{"formula": "Sc3Pd4Ge", "sg": "Im-3m", "xc": "r2SCAN", "mass per unit volume [g/cm3]": 7.69, "decomposition energy (negative if stable) [meV per atom]": 208, "cohesive energy Ec [eV per atom]": 4.78, "density of states at the Fermi level [per eV per atom]": 0.62}
{"formula": "trigonal K2 Na4 O15 Sr12", "sg": "P-3m1, trigonal", "xc": "vdW-DF-cx", "mass per unit volume [g/cm3]": 4.26, "decomposition energy (negative if stable) [meV per atom]": 24}
{"formula": "Al3SbTe3", "sg": "Pmn21", "xc": "r²SCAN+rVV10", "mass per unit volume [g/cm3]": 4.49, "decomposition energy (negative if stable) [meV per atom]": 36, "cohesive energy Ec [eV per atom]": 3.47}
{"formula": "monoclinic Ba1 La1 Pd4 Ra2", "sg": "Pm, monoclinic", "xc": "r2SCAN", "mass per unit volume [g/cm3]": 7.89, "decomposition energy (negative if stable) [meV per atom]": 64, "cohesive energy Ec [eV per atom]": 3.72, "density of states at the Fermi level [per eV per atom]": 0.47}
{"formula": "orthorhombic As1 Cu1 F6 N2", "sg": "Pna2_1, orthorhombic", "xc": "r²SCAN+rVV10", "mass per unit volume [g/cm3]": 3.39, "decomposition energy (negative if stable) [meV per atom]": 36, "cohesive energy Ec [eV per atom]": 3.89}
{"formula": "monoclinic Cd1 Lu5 O18 Sc5 Si1", "sg": "Pc, monoclinic", "xc": "r²SCAN0", "mass per unit volume [g/cm3]": 6.80, "decomposition energy (negative if stable) [meV per atom]": 100}
{"formula": "CaY6TcSi8O28", "sg": "P1", "xc": "r2SCAN", "mass per unit volume [g/cm3]": 4.03, "decomposition energy (negative if stable) [meV per atom]": 40, "cohesive energy Ec [eV per atom]": 6.69}
{"formula": "Ni6Cu3Ga2Si", "sg": "Immm", "xc": "r2SCAN", "mass per unit volume [g/cm3]": 8.84, "decomposition energy (negative if stable) [meV per atom]": 9, "cohesive energy Ec [eV per atom]": 4.46, "density of states at the Fermi level [per eV per atom]": 0.33}